First-principles data

Calculations on a (100)-oriented surface of monoclinic TiHf₂N₃ [C2/m] (6.6 Å film) with PET-OMAD-S (machine-learned potential) yield a surface energy of 1.5 J/m². Calculations on a (100)-oriented surface of orthorhombic CuSr₂O₃ [Immm] (7.1 Å film) with SevenNet-0 (machine-learned potential) yield a surface energy of 1.1 J/m².